Calculated properties

## HfSiF8 [Cccm]
r2SCAN+rVV10 results
atomic volume: 12.7 Å^3/atom